Computed values

compound  space group  case  method  remark  result
ScZr₂NbC₄  R3̄m, No. 166  neutral carbon monovacancy (V_C)  DFT-r2SCAN  -  change in net magnetic moment per vacancy 0.00 Bohr magnetons
PbPt₂O₆  P3̄1m, No. 162  -  HSE06 with spin-orbit coupling  -  minimum direct gap minus fundamental gap from HSE06 with spin-orbit coupling 0.14 eV; HSE06 energy gap without minus with spin-orbit interaction -0.09 eV
Sc₂O₂(TeO₃)  P2₁/c, No. 14  -  DFT-r2SCAN  -  atomic volume 13.9 Å³ per atom
Mg₁₂Cd₄Te₁₅S  R3m, No. 160  (112̄0) facet  DFT-r2SCAN  -  surface energy γ 0.59 J/m²
Mn₃Zn₅  Cmmm, No. 65  -  DFT-r2SCAN  -  heat of formation -0.09 eV atom⁻¹
RhAs₂  P2₁/c, No. 14  -  r2SCAN+rVV10  -  atomic volume 17.3 Å³ per atom
Ca₇CuV₈O₁₆  C2/m, No. 12  -  r2SCAN+U  -  maximum local magnetic moment 2.18 Bohr magnetons; magnetization 0.01 T; spin polarization ratio at the Fermi energy (absolute value) 2 %; energy advantage of parallel spin alignment over the best alternative arrangement -110 meV per magnetic atom
Hf₂VFeAl₂  Amm2, No. 38  (011) facet  DFT-r2SCAN  -  surface energy γ 2.17 J/m²
Ag₂ZnGeTe₄  I4̄, No. 82  -  DFT-HSE06  -  calculated lowest direct bandgap 0.88 eV
LiNiVO₄  P4₃22, No. 95  -  DFT-HSE06  -  heat of formation -2.19 eV atom⁻¹
PbSb2O6-type CaSb2O6  P-31m  (2-1-12) surface  DFT-r2SCAN  -  surface energy γ 1.17 J/m²
MgPt₂Al  P4/mmm, No. 123  -  DFT-r2SCAN  -  total magnetic moment per atom 0.00 μB/atom
La₂Rh₇  R3̄m, No. 166  -  DFT-r2SCAN  -  theoretical density 10.34 g/cm^3; E_hull (compound itself excluded from the hull) 10 meV atom⁻¹; cohesive energy 5.59 eV atom⁻¹; N(E_F) 0.92 per eV per atom
ZrCu6Si2  P4/mmm  (111) surface  DFT-r2SCAN  -  surface energy γ 1.59 J/m²
chalcopyrite CuAlS₂  -  -  an optimally tuned hybrid (PBE-based, with a spin-orbit correction)  -  calculated optimally tuned hybrid-functional separation between the lowest direct gap and the fundamental gap 0.00 eV
CrO  Pmmn, No. 59  -  r2SCAN+U  -  maximum local magnetic moment 2.99 Bohr magnetons; magnetization 0.00 T
La2Pd2O7  Fd-3m  (211) surface  r2SCAN+rVV10  -  surface energy γ 1.57 J/m²
antiperovskite Co₃ZnN  -  -  DFT-r2SCAN  -  modulus of rigidity (G) 110 GPa; Young's modulus of elasticity 282 GPa
keatite (SiO2)  P43212  Ga on Si's site  r2SCAN, against HSE06's band edges  -  acceptor ionization energy ΔE_A from the valence band edge 2.70 eV; depth of the defect's deepest level from the nearer band edge 2.70 eV
In₂AsTe  P4/mmm, No. 123  -  r2SCAN+rVV10  -  theoretical density 6.90 g/cm^3; E_hull (compound itself excluded from the hull) 158 meV atom⁻¹; cohesive energy 2.96 eV atom⁻¹; N(E_F) 0.22 per eV per atom
SmVO₄  I4₁/amd, No. 141  -  DFT-r2SCAN  4f moments left out  total magnetic moment per atom 0.00 μB/atom
NdZnSbO  P4/nmm, No. 129  (102) facet  r2SCAN+D3  4f levels left out  semilocal IP 3.80 eV; χ (semilocal DFT) 3.35 eV
Ga₂GeSe  I4̄2d, No. 122  (110) facet  r2SCAN+rVV10  -  surface energy γ 0.76 J/m²
Sc₃InS  Pnma, No. 62  -  r2SCAN+rVV10  -  theoretical density 4.44 g/cm^3; E_hull (compound itself excluded from the hull) 8 meV atom⁻¹; cohesive energy 4.83 eV atom⁻¹; N(E_F) 0.63 per eV per atom